Calculated properties

With r2SCAN, we obtain for In3Pd4 in R-3 a G of 20 GPa and a Young's modulus of 58 GPa.
With r2SCAN, we obtain for ZnPt4Sc3 in P4/mmm a G of 53 GPa and a Young's modulus of 143 GPa.
With r2SCAN, we obtain for ordered AgIn0.5Ga0.5Se2 in I-4 a G of 15 GPa and a Young's modulus of 42 GPa.
Calculations on Sn2FeZnO6 in P1 with r2SCAN+U yield a G of 51 GPa and a Young's modulus of 139 GPa.